formula; space group; system; theory; remark; result
ScTaMnCo intermetallic; P4mm; (110) facet, 8.6 Å film; DFT-PBEsol; doubtful; density of states within about 0.2 eV of the Fermi level 1.179 states/eV per atom
Mg3Cd; Pm-3m; -; DFT-PBE; -; "density of states within about 0.2 eV of the Fermi level 0.399 states/eV per atom; mean Fermi velocity 10.57 10⁵ m/s"
Au2Al intermetallic; -; slab cut parallel to the (001) plane, about 9 Å thick; revPBE; -; density of states within about 0.2 eV of the Fermi level 0.311 states/eV per atom
LiAg intermetallic; R-3m; (10-10) facet, 6.8 Å film; DFT-PBEsol; -; density of states within about 0.2 eV of the Fermi level 0.331 states/eV per atom
Fe2As (iron arsenide); P4/nmm; (001) facet, 11.5 Å film; DFT-PBEsol; -; "density of states within about 0.2 eV of the Fermi level 0.856 states/eV per atom; spin polarisation near the Fermi level -46.38 %; largest spin moment on one atom 2.466 μB"
NbSSe; P-3m1; two-dimensional crystal, 3 layers; PBE+D3(BJ); -; density of states within about 0.2 eV of the Fermi level 0.884 states/eV per atom
Ga2NAs; R3m; (11-20) surface, 5.4 Å film; DFT-PBEsol; -; density of states within about 0.2 eV of the Fermi level 0.422 states/eV per atom
(010) WGeSi surface; Cmcm; 8.1 Å film; DFT-r2SCAN; -; density of states within about 0.2 eV of the Fermi level 0.513 states/eV per atom
Cr3B4; Immm; (100) surface, 7.2 Å film; DFT-PBEsol; doubtful; density of states within about 0.2 eV of the Fermi level 0.757 states/eV per atom
InTe (indium telluride); -; slab cut parallel to the (110) plane, about 13 Å thick, with Hg for the outermost In; DFT-PBEsol; -; density of states within about 0.2 eV of the Fermi level 0.301 states/eV per atom
Cu; Fm-3m; -; DFT-PBE; -; "density of states within about 0.2 eV of the Fermi level 0.305 states/eV per atom; mean Fermi velocity 10.88 10⁵ m/s"
Co2AlBi; P21; (001) surface, 5.0 Å film; DFT-PBE; -; density of states within about 0.2 eV of the Fermi level 1.934 states/eV per atom
K; Im-3m; -; RPBE; -; "density of states within about 0.2 eV of the Fermi level 0.744 states/eV per atom; mean Fermi velocity 8.277 10⁵ m/s"
MgPbCSe; R3m; -; DFT-PBE; -; "density of states within about 0.2 eV of the Fermi level 0.243 states/eV per atom; mean Fermi velocity 2.626 10⁵ m/s"
TiTa2Nb2N5; C2/m; (100) surface, 3.5 Å film; DFT-PBEsol; -; density of states within about 0.2 eV of the Fermi level 0.381 states/eV per atom
(10-10) hexagonal NiTe surface; -; 10.3 Å film; DFT-PBEsol; -; density of states within about 0.2 eV of the Fermi level 0.587 states/eV per atom
RuFe intermetallic; -; slab cut parallel to the (110) plane, about 8 Å thick, with Os for the outermost Ru; DFT-PBE; -; "density of states within about 0.2 eV of the Fermi level 1.305 states/eV per atom; spin polarisation near the Fermi level -28.40 %; largest spin moment on one atom 2.679 μB"
TiS2 (titanium sulfide); P-3m1; -; DFT (LDA); -; "density of states within about 0.2 eV of the Fermi level 0.215 states/eV per atom; mean Fermi velocity 3.602 10⁵ m/s"
Hf3S2Se2Te2; C2/m; -; r²SCAN+D3(BJ); -; density of states within about 0.2 eV of the Fermi level 0.103 states/eV per atom
(100) T′-La2CuO4 surface; -; 5.9 Å film; optB88-vdW; doubtful; density of states within about 0.2 eV of the Fermi level 0.183 states/eV per atom
NbO2; P63/mmc; -; LDA (VWN); -; density of states within about 0.2 eV of the Fermi level 0.691 states/eV per atom
HfTiGe2 (hafnium titanium germanide); Amm2; -; AM05; -; "density of states within about 0.2 eV of the Fermi level 0.442 states/eV per atom; mean Fermi velocity 4.136 10⁵ m/s"
ZrCuInBi intermetallic; P4/nmm; (100) facet, 6.3 Å film; WC; -; density of states within about 0.2 eV of the Fermi level 0.618 states/eV per atom
LaCoSi (lanthanum cobalt silicide); P4/nmm; (100) facet, 10.0 Å film; DFT-r2SCAN; -; density of states within about 0.2 eV of the Fermi level 0.459 states/eV per atom